Computed values

## alpha-cristobalite SiO2, boron atom occupying a silicon lattice site, 25% B
DFT-LDA results
lattice constant a: 4.774 Å
lattice constant c: 6.454 Å
mean distance from the doped site to its 4 nearest neighbours: 1.447 Å
change in volume per atom: -12.73 %

## IrWO4 (space group Cmmm, #65)
DFT (PBE) results
lattice constant a: 6.603 Å
lattice constant b: 6.759 Å
lattice constant c: 3.048 Å
density: 10.74 g/cm³
mean distance to the nearest neighbour: 1.987 Å
shortest distance between two atoms: 1.942 Å